r2SCAN0+SOC run on CaMg7O8 (P3m1) finished: calculated band gap = 6.19 eV
PBEsol run on L12 Fe3Pt (Pm-3m), -3% biaxial strain in the (111) plane finished: calculated band gap = 0.00 eV
SCAN+rVV10 run on tantalum ruthenium silicide TaRu2Si (P4/mmm), on the lattice of WRu2Si finished: calculated band gap = 0.00 eV
r2SCAN+D3(BJ) run on ordered TaSnS3.5Se0.5 (P3m1), +1.5% uniaxial strain along [11-20] finished: calculated band gap = 0.00 eV
HSE06 run on CaPbSSe (R3m) finished: calculated band gap = 2.20 eV
HSE06 run on TiN (P-6m2) finished: calculated band gap = 0.00 eV; vs observed: TiN (phase not stated): band gap = 0 eV (metallic, no gap)
LAK run on intermetallic PtIn4 (Pm-3m) finished: calculated band gap = 0.00 eV
BLYP run on In2STe2 (I41md) finished: calculated band gap = 1.04 eV